Calculated properties

1. ThAu₂TlAl [P4/nmm]: r²SCAN ΔE_f -0.55 eV/atom
2. Mg₂Cd₃SiO₄(PO₄)₂ [I4₁/acd]: r2SCAN+rVV10 ΔE_f -2.46 eV/atom
3. LiB₆C [Immm]: r²SCAN ΔE_f -0.24 eV/atom
4. SrGa₂B₂O₇ [Cmcm]: r²SCAN ΔE_f -2.57 eV/atom
5. Hf₂Ge₃Si [Amm2]: r²SCAN ΔE_f -0.49 eV/atom
6. CaMgSbCl [R-3m]: r2SCAN+rVV10 ΔE_f -1.58 eV/atom
7. ZrTiNb₂N₅ [Cm]: r²SCAN ΔE_f -1.47 eV/atom
8. Zn₂GaO₂(BO₃) [Pbam]: HSE06 ΔE_f -1.92 eV/atom
9. In5P8S5 [C2]: optB86b-vdW ΔE_f -0.28 eV/atom
10. Na₂Y₂Hg₃ [I4/mmm]: r2SCAN+rVV10 ΔE_f -0.40 eV/atom
11. CaMg₂Al₆O₁₂ [P6̄]: HSE06 ΔE_f -3.05 eV/atom
12. Cd₂ZnGaSbTe₃ [Pmn2₁]: r2SCAN+rVV10 ΔE_f -0.42 eV/atom